Simulation summary

At the r2SCAN+rVV10 level, the band of the scissor of CH2 bonded to two C (mixed with the bend of CH bonded to two C and Ru; 2 modes per cell) at the reacting site after the step Ru(chd)(CO)3 → Ru(chd)(CO)2* + CO (chd = 1,3-cyclohexadiene) on α-cristobalite SiO2(101) surface with 4.9 single silanol groups per nm² (in-plane cell area of 1.6 nm²) (remark: not checked against measurements; the product may have lower forms) shows an infrared intensity per cell for polarization perpendicular to the surface of 0.6 km/mol.